| formula | space group | case | method | result |
|---|---|---|---|---|
| Ru2PrP2 | I4/mmm | - | DFT-PBEsol | density of states within about 0.4 eV of the Fermi level 1.399 states/eV per atom; spin polarisation near the Fermi level 67.37 %; largest spin moment on one atom 1.931 μB |
| L21 AlCo2Ta | - | palladium on the cobalt site, sublattice concentration 1/16 | OFR2 | density of states within about 0.4 eV of the Fermi level 0.288 states/eV per atom; spin polarisation near the Fermi level 40.23 %; net spin moment of the cell 17 μB; largest spin moment on one atom 1.160 μB |